| Crystal | Symmetry | Case | Functional | Remark | net magnetic moment μ [μ_B/atom] |
|---|---|---|---|---|---|
| MnFe2PdCo2 | P4mm | - | HSEsol | - | 2.39 |
| orthorhombic FeCo2Zn3 | Cmmm | - | GGA-PBEsol | - | 0.78 |
| orthorhombic Ba2CoCrO5 | Ima2 | - | PBE+U | - | 0.00 |
| tetragonal Ru2Ir9Co | P4/mmm | - | BLYP | - | 0.06 |
| monoclinic Pt2NiAgCo8 | P2/m | - | BEEF-vdW | - | 1.25 |
| tetragonal Pb2MnNSb | P4/mmm | - | r²SCAN | not the ground state | 0.88 |
| tetragonal CsKVF2Br4 | I-4m2 | keeping the CsRbVF2Br4 lattice | MS2 | - | 0.11 |
| Mn3N2 | I4/mmm | +2% biaxial strain in the (001) plane, other dimensions held | OFR2 | not the ground state; doubtful: a control may not isolate what it is meant to, or may not be quite as described | 1.67 |
| Ca2CrO3Cl | P4/nmm | - | HSE06+D3(BJ) | - | 0.43 |
| orthorhombic Mn3PdNi4 | Pmm2 | - | GGA-PBEsol | not the ground state; doubtful | 0.44 |
| triclinic TaVSn2Se8 | P-1 | - | HSE06 | - | 0.16 |
| cubic UAu4Al | F-43m | - | rVV10 | - | 0.49 |